formula  symmetry  system  theory  result
TiGeO4  I-4m2  -1.2% biaxial strain in the (110) plane  PBEsol+U  energy relative to the unstrained structure 2.690 meV/atom; mean in-plane stress σ∥ (positive = tensile) -3.071 GPa
Re4S4Te3Se  R3m  +0.5% biaxial strain in the (0001) plane  rMS-RPBEl  energy relative to the unstrained structure 0.505 meV/atom; mean in-plane stress σ∥ (positive = tensile) 0.822 GPa
PtS  P42/mmc  -1% uniaxial strain along [100]  revTPSS  energy relative to the unstrained structure 0.811 meV/atom; σ (uniaxial, tension positive) -1.377 GPa
ThSe2Cl2  C2/m  -1.5% biaxial strain in the (001) plane  r2SCAN+D3(BJ)  energy relative to the unstrained structure 2.890 meV/atom; mean in-plane stress σ∥ (positive = tensile) -1.054 GPa
ordered Si0.3Ge0.7  R3m  +1% biaxial strain in the (0001) plane  DFT (PBEsol)  energy relative to the unstrained structure 2.449 meV/atom; mean in-plane stress σ∥ (positive = tensile) 1.759 GPa
LiIO3  P63  -0.8% biaxial strain in the (0001) plane  r2SCAN meta-GGA  energy relative to the unstrained structure 0.655 meV/atom; mean in-plane stress σ∥ (positive = tensile) -0.997 GPa
Sr2AsCl  R-3m  +3% biaxial strain in the (0001) plane  r2SCAN+rVV10  energy relative to the unstrained structure 11.16 meV/atom; mean in-plane stress σ∥ (positive = tensile) 1.879 GPa
Al3P2Sb  I-4m2  +2% biaxial strain in the (001) plane  DFT (PBEsol)  energy relative to the unstrained structure 5.884 meV/atom; mean in-plane stress σ∥ (positive = tensile) 2.014 GPa
LaAg2GeSi  I4mm  +1.2% biaxial strain in the (001) plane  SevenNet-0 (machine-learned potential)  energy relative to the unstrained structure 1.643 meV/atom; mean in-plane stress σ∥ (positive = tensile) 1.034 GPa
CsLiZnF6  P312  +1.5% shear strain between [11-20] and [1-100]  PET-OMat-S (machine-learned potential)  energy relative to the unstrained structure 0.128 meV/atom; shear stress τ 0.155 GPa
Nb6Cr  C2/m  -1% uniaxial strain along [100]  SevenNet-l3i5 (machine-learned potential)  energy relative to the unstrained structure 0.357 meV/atom; σ (uniaxial, tension positive) -0.622 GPa
ordered PtI0.5Br1.5  P1  -3% biaxial strain in the (001) plane, other dimensions held  r2SCAN meta-GGA  energy relative to the unstrained structure 5.498 meV/atom; mean in-plane stress σ∥ (positive = tensile) -1.059 GPa
Rb2TeS2  Cmc21  +3% biaxial strain in the (001) plane  DFT (PBEsol)  energy relative to the unstrained structure 6.984 meV/atom; mean in-plane stress σ∥ (positive = tensile) 1.134 GPa
LaLiSTe  R-3m  +1.5% biaxial strain in the (10-10) plane  r2SCAN+SOC  energy relative to the unstrained structure 2.543 meV/atom; mean in-plane stress σ∥ (positive = tensile) 0.957 GPa
MgBeCd4Se2Te4  C2  +1% uniaxial strain along [010]  PET-MAD-S 1.6 (machine-learned potential)  energy relative to the unstrained structure 0.283 meV/atom; σ (uniaxial, tension positive) 0.300 GPa
TiMo3Si2C6  P3m1  +0.75% uniaxial strain along [0001]  MACE-MPA-0 (machine-learned potential)  energy relative to the unstrained structure 0.292 meV/atom; σ (uniaxial, tension positive) 1.008 GPa
zinc-blende InSb  -  +3% biaxial strain in the (111) plane  TPSS  energy relative to the unstrained structure 13.89 meV/atom; mean in-plane stress σ∥ (positive = tensile) 2.220 GPa
InSbS4  P2/m  -0.5% uniaxial strain along [010]  rVV10  energy relative to the unstrained structure 0.175 meV/atom; σ (uniaxial, tension positive) -0.477 GPa
Ti3Si4C7  R3m  +1% biaxial strain in the (10-10) plane  PET-OMat-S (machine-learned potential)  energy relative to the unstrained structure 2.840 meV/atom; mean in-plane stress σ∥ (positive = tensile) 3.826 GPa
beta-Ga2O3  C2/m  -1.2% biaxial strain in the (100) plane  r2SCAN meta-GGA  energy relative to the unstrained structure 2.489 meV/atom; mean in-plane stress σ∥ (positive = tensile) -3.182 GPa
α-Li2O  -  -3% biaxial strain in the (110) plane  rigid-ion Morse (force field)  energy relative to the unstrained structure 10.72 meV/atom; mean in-plane stress σ∥ (positive = tensile) -7.141 GPa
Ge5Si3  Cm  +2% biaxial strain in the (010) plane, other dimensions held  Tersoff (force field)  energy relative to the unstrained structure 10.77 meV/atom; mean in-plane stress σ∥ (positive = tensile) 3.812 GPa
Ta2O5  Pmmn  +4.5% biaxial strain in the (001) plane  SevenNet-l3i5+D3(BJ) (machine-learned potential)  energy relative to the unstrained structure 86.31 meV/atom; mean in-plane stress σ∥ (positive = tensile) 19.70 GPa
NbPtGa  F-43m  -1% uniaxial strain along [001]  r2SCAN meta-GGA  energy relative to the unstrained structure 0.859 meV/atom; σ (uniaxial, tension positive) -1.434 GPa